DFT results

| Compound | Space group | System | Functional | Result |
|---|---|---|---|---|
| ZnNiLa2 | Amm2, no. 38 | ε_biax = +3% in the (001) plane | AM05 | electronic DOS in a window of about ±0.2 eV centered on the Fermi energy 1.029 states/eV per atom; average electron speed at the Fermi level 2.410 10⁵ m/s; E_strain 7.511 meV/atom; average in-plane stress (tensile positive) 1.959 GPa |
| Cd2SiS4 | I-42m, no. 121 | uniaxially strained by +3% along [100] | r²SCAN+D4 | mean clamped-ion dielectric constant 4.849; directionally averaged long-wavelength refractive index 2.202 |